Computed values

1. Li₂GeO₃ (lithium metagermanate) (Cmc2₁), (1 0 0) facet, terminated by Li over O, from the bulk band edges: r²SCAN electron affinity (EA) 2.0 eV
2. Pd(SO4)2 (C2/m), (100) surface, ending in O over S, O and 2 O, from the bulk band edges: HSE electron affinity (EA) 7.6 eV
3. MgB₄ (magnesium tetraboride) (Pnma), (1 0 0) facet, terminated by MgB over 2 B, from the bulk band edges: HSE electron affinity (EA) 2.1 eV
4. ordered Mg₀.₅Zn₀.₅O (I4̄2d), (1 0 1) facet, terminated by a half layer of O over Mg, O and Zn, from the bulk band edges: r²SCAN electron affinity (EA) 3.6 eV
5. cadmium metagermanate ilmenite (R3̄), (101̄1) facet, terminated by O over Ge, from the bulk band edges: r²SCAN electron affinity (EA) 5.8 eV
6. high-pressure clinoenstatite (MgSiO3) (C2/c), (010) surface, ending in MgO2 over MgSi2O2, from the bulk band edges: HSE electron affinity (EA) 1.6 eV
7. Ba₂YbB₂O₆Cl (P2₁/m), (1 0 1̄) facet, terminated by Ba (out of BaO) over O, O (out of BaO) and B, from the bulk band edges: r²SCAN electron affinity (EA) 3.1 eV
8. MgV₄O₁₀·4H₂O (P1̄), (0 1 0) facet, terminated by O over O and H, from the bulk band edges: r2SCAN+U electron affinity (EA) 4.2 eV
9. AlFeMgO₄ (P4₁22), (1 1 0) facet, terminated by a half layer of Mg over FeAlO₃, from the bulk band edges: r2SCAN+U electron affinity (EA) 3.6 eV
10. scheelite-type potassium tetraoxotechnetate(VII), (1 0 1) facet, terminated by K over O, from the bulk band edges: r²SCAN electron affinity (EA) 3.2 eV
11. monoclinic cerium orthoniobate, (1 1 1̄) facet, terminated by O over Ce, from the bulk band edges: HSE electron affinity (EA) 1.1 eV
12. AlIrTiMg (F4̄3m), (1 1 1) facet, terminated by a half layer of Mg over Ti, from the bulk band edges: HSE electron affinity (EA) 2.1 eV